First-principles data

Within r²SCAN+rVV10, TlNdTe2 (R-3m) is found to have a density of 6.95 g/cm³ and an energy above competing phases of -31 meV/atom. In the lab, it shows a density of 6.9 g/cm³ (α-NaFeO2 type, X-ray density).
Al3AuGd (P4/mmm, No. 123) was studied in DFT (r2SCAN) (remark: the magnetic order is undecided), where its largest atomic moment equals 7.15 μB, its magnetisation equals 0.00 T, its size of the spin polarisation at Fermi level equals 2 % and its lead of parallel spins over the best other order equals -5 meV per magnetic atom.
Within DFT (r2SCAN), TiAuAl (P63/mmc) (no spin) is found to have a formation energy of -0.54 eV per atom.
Within the Wannier-Mott model (on r²SCAN's masses and permittivity), CaSnO3 (R-3) is found to have a binding energy of the exciton by the Wannier-Mott model of 0.391 eV and a radius of the exciton by the Wannier-Mott model of 5.2 Å.